Calculated properties

PBEsol run on Nb3Ru (space group #123) finished: density of states within about 0.2 eV of the Fermi level = 0.545 states/eV per atom, mean Fermi velocity = 5.559 10⁵ m/s
HSE06 run on Mg6TiO8 (space group #225), ε_[001] = -1%, uniaxial finished: calculated smallest direct gap = 5.585 eV, hole mass (harmonic mean over directions) = 1.917 m_e, energy relative to the unstrained cell = 0.669 meV/atom, uniaxial stress, positive in tension = -2.180 GPa
v2-sregTM run on Ge3Sn8C (space group #156) finished: density of states within about 0.4 eV of the Fermi level = 0.163 states/eV per atom
N12 run on AgRu7 (space group Fm-3m) (remark: doubtful) finished: density of states within about 0.2 eV of the Fermi level = 1.317 states/eV per atom